rocksalt YN, -3% strain applied along the [110] axis by DFT-LDA → strain energy E_s 13.18 meV per atom, uniaxial normal stress (compression negative) -10.15 GPa
FePtNi6 (space group Fm-3m), -4.5% uniaxial strain along [111] by EAM (force field) → strain energy E_s 21.76 meV per atom, uniaxial normal stress (compression negative) -13.84 GPa